DFT results

With LAK on r2SCAN geometries, we obtain for an O atom (bonded to 1 Ga and 3 Zn; to 1 Ga and 2 Zn without the defect; 3.77 Å from the defect) at interstitial H (charge +1; as a hydroxyl; nearest metals Ga at 2.4 Å, Zn at 2.5 Å, In at 2.9 Å, Zn at 2.9 Å and Zn at 3.0 Å) in amorphous InGaZnO$_{4}$ with a low mass density of 5.24 g cm⁻³ (remark: such values missed their lab check; a learned potential made the glass; includes a lasting rearrangement of the glass) a quadrupole coupling C_Q of ¹⁷O of -4.30 MHz.